DFT results

At the r2SCAN level, SnZn4Te2Se3 [Cm] shows a cell volume per atom of 27.0 Å³ per atom. At the r2SCAN level, LuIr [P6_3/mmc] (-2.4% uniaxial strain along [0001]) shows a density of states within about 0.2 eV of the Fermi energy of 0.945 states/eV per atom, an average Fermi velocity of 3.914 10⁵ m/s and a uniaxial tensile stress (negative in compression) of -2.284 GPa.